r2SCAN predicts that Sr2Cu(PO4)2 in C2/m has an avg. Bader charge (Sr) of 1.70 e, an avg. Bader charge (Cu) of 1.24 e, an avg. Bader charge (P) of 3.86 e and an avg. Bader charge (O) of -1.54 e.

r2SCAN+rVV10 gives Rb3SnCl6 in P21/c a Rb 4p electron count per atom (filled states) of 6.0, a rubidium 4p band centre (filled states only, valence band top at zero) of -10.66 eV, a Sn 5s electron count per atom (filled states) of 1.5, a tin 5s band centre (filled states only, valence band top at zero) of -6.12 eV, a Sn 5p electron count per atom (filled states) of 1.6 and a Cl 3p electron count per atom (filled states) of 5.6.